Calculated properties

HSE06 gives the In–Si complex (InGe–SiGe) in diamond-cubic Ge (experimental lattice constants, q = -1, C_3v point group) a ⟨d(Si–Ge)⟩ (defect Si, 3 neighbors, 64-site cell, 1 k-point) of 2.382 angstrom.